crystal, symmetry, functional, result
orthorhombic NaTl (sodium thallide), Cmcm, r²SCAN, Tl-6s N(E_F) per eV per Tl atom 0.070; Tl-6p N(E_F) per eV per Tl atom 0.81
orthorhombic YMoFe11, Imm2, r²SCAN, Y-4d N(E_F) per eV per Y atom 0.44; Mo-4d N(E_F) per eV per Mo atom 1.51; Fe-3d N(E_F) per eV per Fe atom 0.45
orthorhombic Sr2Zn2Al, Immm, r²SCAN, Sr-4d N(E_F) per eV per Sr atom 0.79; Zn-3d N(E_F) per eV per Zn atom 0.008; Al-3p N(E_F) per eV per Al atom 0.47
cubic YScGa4, F-43m, r²SCAN, Y-4d N(E_F) per eV per Y atom 0.58; Sc-3d N(E_F) per eV per Sc atom 0.69; Ga-4s N(E_F) per eV per Ga atom 0.021; Ga-4p N(E_F) per eV per Ga atom 0.16
tetragonal LaFeCoP2, I-4m2, r²SCAN, La-5d N(E_F) per eV per La atom 0.57; La-4f N(E_F) per eV per La atom 0.13; Fe-3d N(E_F) per eV per Fe atom 0.59; Co-3d N(E_F) per eV per Co atom 0.40; P-3p N(E_F) per eV per P atom 0.17
tetragonal Pd5AuTe, P4/mmm, r²SCAN, Pd-4d N(E_F) per eV per Pd atom 0.36; Au-5d N(E_F) per eV per Au atom 0.28; Te-5s N(E_F) per eV per Te atom 0.053; Te-5p N(E_F) per eV per Te atom 0.54
tetragonal PtAl4Ge, P4/mmm, r²SCAN, Pt-5d N(E_F) per eV per Pt atom 0.045; Al-3p N(E_F) per eV per Al atom 0.13; Ge-4s N(E_F) per eV per Ge atom 0.038; Ge-4p N(E_F) per eV per Ge atom 0.21
orthorhombic Mg14HfCu, Amm2, r²SCAN, Hf-5d N(E_F) per eV per Hf atom 1.84; Cu-3d N(E_F) per eV per Cu atom 0.11
RhAs3, Im-3, r²SCAN, Rh-4d N(E_F) per eV per Rh atom 0.011; As-4s N(E_F) per eV per As atom 0.002; As-4p N(E_F) per eV per As atom 0.003
orthorhombic Pd14AgGe, Amm2, r²SCAN, Pd-4d N(E_F) per eV per Pd atom 1.22; Ag-4d N(E_F) per eV per Ag atom 0.083; Ge-4s N(E_F) per eV per Ge atom 0.11; Ge-4p N(E_F) per eV per Ge atom 0.26
orthorhombic Hf2Pt3, Cmcm, r²SCAN, Hf-5d N(E_F) per eV per Hf atom 0.52; Pt-5d N(E_F) per eV per Pt atom 0.17
monoclinic ZrCrFe, C2/m, r²SCAN, Zr-4d N(E_F) per eV per Zr atom 0.63; Cr-3d N(E_F) per eV per Cr atom 0.63; Fe-3d N(E_F) per eV per Fe atom 0.51
hexagonal La3PdCu2In3, P-62m, r²SCAN, La-5d N(E_F) per eV per La atom 0.84; La-4f N(E_F) per eV per La atom 0.080; Pd-4d N(E_F) per eV per Pd atom 0.14; Cu-3d N(E_F) per eV per Cu atom 0.071; In-5s N(E_F) per eV per In atom 0.022; In-5p N(E_F) per eV per In atom 0.54
monoclinic TlPd2F8, C2/c, r²SCAN, Tl-6s N(E_F) per eV per Tl atom 0.084; Tl-6p N(E_F) per eV per Tl atom 0.005; Pd-4d N(E_F) per eV per Pd atom 0.68; F-2p N(E_F) per eV per F atom 0.072
Y3Zn9Ga2, Immm, r²SCAN, Y-4d N(E_F) per eV per Y atom 0.97; Zn-3d N(E_F) per eV per Zn atom 0.013; Ga-4s N(E_F) per eV per Ga atom 0.031; Ga-4p N(E_F) per eV per Ga atom 0.38
ZrPdGa, P63/mmc, r²SCAN, Zr-4d N(E_F) per eV per Zr atom 0.70; Pd-4d N(E_F) per eV per Pd atom 0.20; Ga-4s N(E_F) per eV per Ga atom 0.034; Ga-4p N(E_F) per eV per Ga atom 0.39
Li2MgHg3, P4/mmm, r²SCAN, Hg-5d N(E_F) per eV per Hg atom 0.008
rhombohedral La8RhIr3Au3, R-3m, r²SCAN, La-5d N(E_F) per eV per La atom 0.50; La-4f N(E_F) per eV per La atom 0.055; Rh-4d N(E_F) per eV per Rh atom 0.076; Ir-5d N(E_F) per eV per Ir atom 0.082; Au-5d N(E_F) per eV per Au atom 0.022
SrScMg4, F-43m, r²SCAN, Sr-4d N(E_F) per eV per Sr atom 0.80; Sc-3d N(E_F) per eV per Sc atom 1.79
tetragonal Sc2Ni5GaB2, P4/mbm, r²SCAN, Sc-3d N(E_F) per eV per Sc atom 0.61; Ni-3d N(E_F) per eV per Ni atom 0.60; Ga-4s N(E_F) per eV per Ga atom 0.050; Ga-4p N(E_F) per eV per Ga atom 0.24; B-2p N(E_F) per eV per B atom 0.37
monoclinic Ti2W3Si4, P2_1/c, r²SCAN, Ti-3d N(E_F) per eV per Ti atom 1.07; W-5d N(E_F) per eV per W atom 0.78; Si-3p N(E_F) per eV per Si atom 0.097
hexagonal LaRhAs, P6_3/mmc, r²SCAN, La-5d N(E_F) per eV per La atom 0.46; La-4f N(E_F) per eV per La atom 0.12; Rh-4d N(E_F) per eV per Rh atom 1.36; As-4s N(E_F) per eV per As atom 0.020; As-4p N(E_F) per eV per As atom 0.83
monoclinic ordered ZnIn1.5Ga3.5, P2/m, r²SCAN, Zn-3d N(E_F) per eV per Zn atom 0.014; In-5s N(E_F) per eV per In atom 0.13; In-5p N(E_F) per eV per In atom 0.28; Ga-4s N(E_F) per eV per Ga atom 0.082; Ga-4p N(E_F) per eV per Ga atom 0.33
orthorhombic Nb6WMo5, Immm, r²SCAN, Nb-4d N(E_F) per eV per Nb atom 0.37; W-5d N(E_F) per eV per W atom 0.52; Mo-4d N(E_F) per eV per Mo atom 0.53
ZnGaCr4S8, F-43m, r²SCAN, Zn-3d N(E_F) per eV per Zn atom 0.005; Ga-4s N(E_F) per eV per Ga atom 0.17; Ga-4p N(E_F) per eV per Ga atom 0.20; Cr-3d N(E_F) per eV per Cr atom 0.71; S-3p N(E_F) per eV per S atom 0.12
tetragonal La2NiZn3Ga4, P-4m2, r²SCAN, La-5d N(E_F) per eV per La atom 0.72; La-4f N(E_F) per eV per La atom 0.083; Ni-3d N(E_F) per eV per Ni atom 0.74; Zn-3d N(E_F) per eV per Zn atom 0.015; Ga-4s N(E_F) per eV per Ga atom 0.039; Ga-4p N(E_F) per eV per Ga atom 0.35
hexagonal CaC6, P6_3/mmc, r²SCAN, Ca-3d N(E_F) per eV per Ca atom 0.36; C-2p N(E_F) per eV per C atom 0.14
trigonal Ag7Au3Zn, P3m1, r²SCAN, Ag-4d N(E_F) per eV per Ag atom 0.033; Au-5d N(E_F) per eV per Au atom 0.075; Zn-3d N(E_F) per eV per Zn atom 0.003
L12 TmTl3, -, r²SCAN, Tm-5d N(E_F) per eV per Tm atom 0.69; Tl-6s N(E_F) per eV per Tl atom 0.072; Tl-6p N(E_F) per eV per Tl atom 0.30
orthorhombic Cr2RhIr, Cmmm, r²SCAN, Cr-3d N(E_F) per eV per Cr atom 0.99; Rh-4d N(E_F) per eV per Rh atom 0.63; Ir-5d N(E_F) per eV per Ir atom 0.82
trigonal Pt6AgZn10, P-31m, r²SCAN, Pt-5d N(E_F) per eV per Pt atom 0.23; Ag-4d N(E_F) per eV per Ag atom 0.052; Zn-3d N(E_F) per eV per Zn atom 0.010
orthorhombic Pd6CuZn2, Fmmm, r²SCAN, Pd-4d N(E_F) per eV per Pd atom 0.38; Cu-3d N(E_F) per eV per Cu atom 0.21; Zn-3d N(E_F) per eV per Zn atom 0.006